Q: What does HSE06 give for a Mg interstitial defect in zinc-blende aluminum phosphide (No. 216) (charge state +2)?
A: The on-site IFC of Mg (isotropic) is 9.9 eV/Å².

Q: What does r2SCAN give for Mg on C's site in 3C-SiC (F-43m) (neutral, Mg relaxed off the site, like an interstitial beside a vacancy)?
A: The minimum principal value of the onsite force-constant tensor Φ_ii of the magnesium atom is 14.5 eV/Å², the on-site force constant of Mg along the intermediate principal axis is 21.8 eV/Å² and the on-site force constant of Mg along the stiffest direction is 21.8 eV/Å².